DFT (PBEsol) run on ζ-Nb4C3(11-20) surface, thickness t = 7.8 Å finished: mean NN distance = 2.095 Å, z_max − z_min of the slab's atomic positions = 6.275 Å, closest atom–atom distance = 2.032 Å
PBE+D4 run on θ-Al2O3, N substitutional on O (site 2 of 3), dopant: N, 8.33% finished: theoretical max. energy gap near EF = 2.646 eV, theoretical highest occupied to lowest unoccupied eigenvalue gap = 1.706 eV; vs observed: undoped Al2O3 (θ, C2/m): band gap = 7.4 eV
HSE06@PBE run on 2H-WSSe in P63mc, two-dimensional (2D) nanosheet, thickness of 3 layers (remark: doubtful) finished: ionisation energy = 3.86 eV
DFT (PBEsol) run on InGaSc2Al2N6 in Cm finished: theoretical E_gap = 2.27 eV